When the reaction O-[C4H12NSi]* + Ru(EtCp)2 → O-Ru(EtCp)* + [C4H12NSi]EtCp* (Ru(EtCp)2 = bis(ethylcyclopentadienyl)ruthenium) at a full inhibitor layer of bis(dimethylamino)dimethylsilane (bound by SiMe2(NMe2)2 + H* → SiC4H12N* + C2H7N; 2.3 per nm²), less one molecule per cell, on hydroxylated monoclinic ZrO2(-111), with 4.5 bridging OH per nm² (1.33 nm² cell) is calculated with optB88-vdW//r2SCAN+rVV10 (remark: not checked against measurements; from a constrained structure, not a true saddle), the transition-state energy (relative to the separated reactants) is 5.32 eV and the activation barrier (from the adsorbed state) is 6.72 eV.
We ran transition-state theory on HSE06-D3(BJ)//r2SCAN+rVV10 on the reaction MoO2Cl2 → MoO2Cl* + Cl* (dissociative adsorption) on adsorbate-free amorphous InGaZnO4 (in-plane supercell area of 1.16 nm²) (remark: r2SCAN+rVV10 missed its lab check on barriers; one patch of a glass that a learned potential made) and found that its log10 of the rate constant of crossing the barrier in s⁻¹ (from the adsorbed state, 100 °C) is 5.3, its log10 of the rate constant of crossing the barrier in s⁻¹ (from the adsorbed state, 200 °C) is 7.0, its log10 of the rate constant of crossing the barrier in s⁻¹ (from the adsorbed state, 300 °C) is 8.1 and its log10 of the rate constant of crossing the barrier in s⁻¹ (from the adsorbed state, 400 °C) is 8.8.
We ran HSE06-D3(BJ)//r2SCAN+rVV10 on the etch step *InF2 + *O + HF(g) + HF(g) → *InF2-F + *O-H + HF(g) (HF splitting its H-F bond over InF2 and O, with a second HF as the proton's relay) on fluorinated C-type (bixbyite) In2O3(111) with 3.4 μ-F per nm² (simulation cell of 1.78 nm²) (remark: not checked against measurements) and found that its co-adsorption energy of both molecules before reaction (negative if bound) is -1.61 eV, its reaction energy (from the separated reactants to the separated products) is -1.02 eV, its reaction energy (from the separated reactants to the adsorbed products, before desorption) is -1.68 eV and its desorption energy of the gaseous product is 0.65 eV.
We ran HSE06 at r2SCAN's lattice on F on O's site next to N on O's site in alpha-Al2O3 (space group R-3c) (charge 0, C1 symmetry, local vibrational mode: the only one) (remark: its lab check passed, but had no case like this) and found that its harmonic wavenumber is 932 cm-1.